{"compound": "NbV2Ga2", "space_group": "P4/mbm, tetragonal", "system": "neutral Nb-on-vanadium antisite defect, relative to the pure elements, supercell of 30 atoms", "method": "r²SCAN", "formation energy [eV]": -0.29}
{"compound": "ZrTi2VS8", "space_group": "P-1, triclinic", "system": "neutral S-site vacancy (site 3 of 4), 36-site supercell", "method": "HISS", "net spin moment of the cell [μB]": 5, "largest spin moment on one atom [μB]": 1.806}